r²SCAN+SOC gives Ru4H3BC12O12 (Cm) a valence-band spin splitting of 5 meV and a conduction-band spin splitting of 0.00 meV.

r²SCAN+SOC gives Ba3SrY2Sb2O12 (R3) a valence-band spin splitting of 0.00 meV and a conduction-band spin splitting of 0.00 meV.

r²SCAN+SOC predicts that ScPb₂NaCl₈ (P2/m, monoclinic) has a valence-band spin splitting of 0.00 meV, a valence-band spin-splitting coefficient α of 0.00 eV Å, a conduction-band spin splitting of 0.00 meV and a spin-splitting parameter α of the conduction band of 0.00 eV Å.

r²SCAN+SOC gives SnTiNa₂Cl₈ (P2/m, monoclinic) a valence-band spin splitting of 0.00 meV, a valence-band spin-splitting coefficient α of 0.00 eV Å, a conduction-band spin splitting of 0.00 meV and a spin-splitting parameter α of the conduction band of 0.00 eV Å.

r²SCAN+SOC predicts that SnCaRa (Pnma, orthorhombic) has a valence-band spin splitting of 0.00 meV, a valence-band spin-splitting coefficient α of 0.00 eV Å, a conduction-band spin splitting of 0.00 meV and a spin-splitting parameter α of the conduction band of 0.00 eV Å.

r²SCAN+SOC gives RuS₃O₉ (Cc, monoclinic) a valence-band spin splitting of 7 meV, a valence-band spin-splitting coefficient α of 0.09 eV Å, a conduction-band spin splitting of 0.00 meV and a spin-splitting parameter α of the conduction band of 0.07 eV Å.

r²SCAN+SOC predicts that AgHg2RhF8 (P2/m) has a valence-band spin splitting of 0.00 meV, a valence-band spin-splitting coefficient α of 0.00 eV Å, a conduction-band spin splitting of 0.00 meV and a spin-splitting parameter α of the conduction band of 0.00 eV Å.

r²SCAN+SOC gives Ba₅Si₂N₆ (C2/m, monoclinic) a valence-band spin splitting of 0.00 meV, a valence-band spin-splitting coefficient α of 0.00 eV Å, a conduction-band spin splitting of 0.00 meV and a spin-splitting parameter α of the conduction band of 0.00 eV Å.

r²SCAN+SOC gives C₁₃H₁₁N₃O₇ (P2₁, monoclinic) a valence-band spin splitting of 0.00 meV and a conduction-band spin splitting of 0.00 meV.

r²SCAN+SOC gives LiSrSeCl (R-3m) a valence-band spin splitting of 0.00 meV, a valence-band spin-splitting coefficient α of 0.00 eV Å, a conduction-band spin splitting of 0.00 meV and a spin-splitting parameter α of the conduction band of 0.00 eV Å.

r²SCAN+SOC gives InTe (P6₃/mmc, hexagonal) a valence-band spin splitting of 0.00 meV, a valence-band spin-splitting coefficient α of 0.00 eV Å, a conduction-band spin splitting of 0.00 meV and a spin-splitting parameter α of the conduction band of 0.00 eV Å.

r²SCAN+SOC predicts that Tl₂Cs₃I₃Br₂ (I4/mmm, tetragonal) has a valence-band spin splitting of 0.00 meV, a valence-band spin-splitting coefficient α of 0.00 eV Å, a conduction-band spin splitting of 0.00 meV and a spin-splitting parameter α of the conduction band of 0.00 eV Å.

r²SCAN+SOC gives C₆HOF₅ (P2₁/c, monoclinic) a valence-band spin splitting of 0.00 meV, a valence-band spin-splitting coefficient α of 0.00 eV Å, a conduction-band spin splitting of 0.00 meV and a spin-splitting parameter α of the conduction band of 0.00 eV Å.

r²SCAN+SOC predicts that Sr2TiO(AsO4)2 (Cc) has a valence-band spin splitting of 0.00 meV and a conduction-band spin splitting of 0.00 meV.

r²SCAN+SOC predicts that C₂₄H₂₈B₂N₁₆O₂Sr (P1̄, triclinic) has a valence-band spin splitting of 0.00 meV, a valence-band spin-splitting coefficient α of 0.00 eV Å, a conduction-band spin splitting of 0.00 meV and a spin-splitting parameter α of the conduction band of 0.00 eV Å.

r²SCAN+SOC gives LiAsF₆ (R3̄, rhombohedral) a valence-band spin splitting of 0.00 meV, a valence-band spin-splitting coefficient α of 0.00 eV Å, a conduction-band spin splitting of 0.00 meV and a spin-splitting parameter α of the conduction band of 0.00 eV Å.

r²SCAN+SOC gives CaBe2P2 (P-3m1) a valence-band spin splitting of 0.00 meV, a valence-band spin-splitting coefficient α of 0.00 eV Å, a conduction-band spin splitting of 0.00 meV and a spin-splitting parameter α of the conduction band of 0.00 eV Å.

r²SCAN+SOC gives CuGeF5 (Immm) a valence-band spin splitting of 0.00 meV, a valence-band spin-splitting coefficient α of 0.00 eV Å, a conduction-band spin splitting of 0.00 meV and a spin-splitting parameter α of the conduction band of 0.00 eV Å.

r²SCAN+SOC predicts that Ga₂In₆PtO₈ (Fm3̄m, cubic) has a valence-band spin splitting of 0.00 meV, a valence-band spin-splitting coefficient α of 0.00 eV Å, a conduction-band spin splitting of 0.00 meV and a spin-splitting parameter α of the conduction band of 0.00 eV Å.

r²SCAN+SOC predicts that Fr2PdBr6 (Fm-3m) has a valence-band spin splitting of 0.00 meV, a valence-band spin-splitting coefficient α of 0.00 eV Å, a conduction-band spin splitting of 0.00 meV and a spin-splitting parameter α of the conduction band of 0.00 eV Å.

r²SCAN+SOC gives CoLaO₃ (C2/c, monoclinic) a valence-band spin splitting of 0.00 meV, a valence-band spin-splitting coefficient α of 0.00 eV Å, a conduction-band spin splitting of 0.00 meV and a spin-splitting parameter α of the conduction band of 0.00 eV Å.

r²SCAN+SOC predicts that ZrCaGe₂O₇ (C2, monoclinic) has a valence-band spin splitting of 0.00 meV and a conduction-band spin splitting of 0.00 meV.

r²SCAN+SOC gives Rb3BiV2O8 (P-3m1) a valence-band spin splitting of 0.00 meV, a valence-band spin-splitting coefficient α of 0.00 eV Å, a conduction-band spin splitting of 0.00 meV and a spin-splitting parameter α of the conduction band of 0.00 eV Å.

r²SCAN+SOC gives SrAg2Te2 (Pnma) a valence-band spin splitting of 0.00 meV, a valence-band spin-splitting coefficient α of 0.00 eV Å, a conduction-band spin splitting of 0.00 meV and a spin-splitting parameter α of the conduction band of 0.00 eV Å.

r²SCAN+SOC predicts that ZrCu₂Cs₂Te₄ (C222, orthorhombic) has a valence-band spin splitting of 18 meV, a valence-band spin-splitting coefficient α of 0.22 eV Å, a conduction-band spin splitting of 0.00 meV and a spin-splitting parameter α of the conduction band of 0.14 eV Å.

r²SCAN+SOC gives ThCa₂H₈ (Immm, orthorhombic) a valence-band spin splitting of 0.00 meV, a valence-band spin-splitting coefficient α of 0.00 eV Å, a conduction-band spin splitting of 0.00 meV and a spin-splitting parameter α of the conduction band of 0.00 eV Å.

r²SCAN+SOC predicts that Sn₂Ni₂NbLa (Pmn2₁, orthorhombic) has a valence-band spin splitting of 47 meV and a conduction-band spin splitting of 25 meV.

r²SCAN+SOC gives Na2AgAsO4 (Pmn21) a valence-band spin splitting of 33 meV and a conduction-band spin splitting of 0.00 meV.

r²SCAN+SOC predicts that ZnNa₂K₂As₂ (R3̄m, rhombohedral) has a valence-band spin splitting of 0.00 meV, a valence-band spin-splitting coefficient α of 0.00 eV Å, a conduction-band spin splitting of 0.00 meV and a spin-splitting parameter α of the conduction band of 0.00 eV Å.

r²SCAN+SOC predicts that AuYSrSe₂S (Cmcm, orthorhombic) has a valence-band spin splitting of 0.00 meV, a valence-band spin-splitting coefficient α of 0.00 eV Å, a conduction-band spin splitting of 0.00 meV and a spin-splitting parameter α of the conduction band of 0.00 eV Å.

r²SCAN+SOC predicts that C18H14Cl2N2O2 (P-1) has a valence-band spin splitting of 0.00 meV, a valence-band spin-splitting coefficient α of 0.00 eV Å, a conduction-band spin splitting of 0.00 meV and a spin-splitting parameter α of the conduction band of 0.00 eV Å.

r²SCAN+SOC predicts that Ta₂Bi₂SrO₉ (Aea2, orthorhombic) has a valence-band spin splitting of 7 meV, a conduction-band spin splitting of 5 meV and a spin-splitting parameter α of the conduction band of 0.22 eV Å.